DFT results

At the r2SCAN+rVV10 level, CsYHgSe3 (Cmcm) shows an elongation of the equilibrium crystal shape of 1.14, a flatness of the crystal's equilibrium form of 1.25, a dominant facet family's share of the equilibrium crystal shape (ECS) area of 33 %, a mean surface energy of the equilibrium morphology of 0.44 J/m^2, a nanoparticle formation energy (size 5 nm) of -1.352 eV atom⁻¹ and an equilibrium crystal shape (ECS) sphericity Ψ of 0.90.

At the r2SCAN level, Bi4Ag3La3 (I-43d) shows a mean atomic volume of 28 A^3/atom.

According to r2SCAN, the (101) facet of Bi3CaBa (Pnna) (remark: on (101), N next to Ba and Ca, H to Bi) has a r2SCAN energy of NH3 fragments coadsorbed on neighboring sites of 0.16 eV.

According to a learned potential, TaZn2N3 (Cmc21) (pair: Ta Zn) has a lowest two-atom swap energy from a machine-learned potential (MLIP-relaxed cells, no DFT relaxation) of 1.94 eV and a machine-learned potential energy difference, lowest competing ordering minus the given structure, in cells relaxed by that potential and not by DFT (smallest cells, or any size if clearly below that structure) of 0.0 meV atom⁻¹.

According to G0W0 with the Bethe-Salpeter equation (from r2SCAN), CdMg2O3 (P-3m1) (remark: estimated for the indirect exciton, with the direct one at 4.10 eV) has a calculated optical bandgap at the G0W0/BSE level of 3.98 eV.

According to r2SCAN0, Sn8ZrHf7F48 (Fm-3m) has a calculated electronic band gap of 6.7 eV.

According to r2SCAN+rVV10, HfCl (hafnium monochloride) (R-3m) has a modulus of rigidity (G) of 20 GPa and a tensile modulus of 53 GPa.

According to r2SCAN, Ba6SrHfB6O18 (R-3) has a net magnetic moment μ of 0.0 Bohr magnetons per atom.

According to r2SCAN, Ti3InO (Cmcm) (no spin) has an enthalpy of formation of -1.3 eV atom⁻¹.

At the r2SCAN level, the (100) facet of Cd7Be8SrSi16As32 (I-4) shows a γ_surf of 1.4 J/m^2.

According to PBEsol, Ba16O15S (Im-3m) has a net magnetic moment μ of 0.0 Bohr magnetons per atom.

According to G0W0@r2SCAN, FeSi-type RuSi (P213) has a calculated E_g,dir − E_g (G0W0, no excitonic effects) of 0.12 eV.

According to r2SCAN, PdSc4Te (P21/m) has a net magnetic moment μ of 0.0 Bohr magnetons per atom.

At the r2SCAN level, Mo5Ta (Cmmm) shows a bulk modulus of 263 GPa.

According to r2SCAN, the (001) facet of Ir6Y17SbO36 (P1) has a γ_surf of 1.1 J/m^2.

According to r2SCAN+rVV10, ordered Mg0.75Zn0.25Se (P-43m) has a modulus of rigidity (G) of 19 GPa and a tensile modulus of 52 GPa.